Task: estimate the RPBE ΔSCF on r²SCAN+rVV10 geometries result for a surface W atom (bonded to 10 W, and to F of the adsorbate; level with the adsorbate-free surface's top heavy atom; one of 3 alike) beside intact adsorbed hexafluorobutadiene on pristine tungsten (110) substrate (at a coverage of 0.88/nm²) (remark: its lab check passed, but had no case like this; at best metastable, as a reacted form is lower).
Answer: core-level W 4f7/2 binding energy (from the Fermi level, calibrated to one measured line) 31.38 eV and core-level W 4f7/2 binding-energy shift (relative to the substrate's own line) -0.01 eV